First-principles data

Compound & Symmetry & Case & Functional & net magnetization [Bohr magnetons per atom] \\
\hline
orthorhombic AgNiIr$_2$Co$_2$ & Amm2, no. 38 & 120° spiral spin structure & LDA & 0.00 \\
stannite SnCoAg$_2$S$_4$ & - & - & LDA & 0.37 \\
BaCa2CuSi2O8 & P-3m1 & - & PBEsol+SOC & 0.07 \\
monoclinic NbTa$_4$CrC$_6$ & P2/m, no. 10 & - & PBEsol+SOC & 0.15 \\
manganese aluminium boride MAB phase & Cmmm, no. 65 & +1.2% isotropic strain within the (100) plane & r2SCAN & 0.19 \\
MnCdS2 & P-4m2 & on the lattice of MnCoS2 & r2SCAN+rVV10 & 1.23 \\
trigonal Rh$_3$Mn$_2$Sb & P$\bar{3}$m1, no. 164 & +3% isotropic strain within the (0001) plane & HSE06 & 1.70 \\
Sc2MnTeO8 & Cmmm & spins ferromagnetic & TASK & 0.25 \\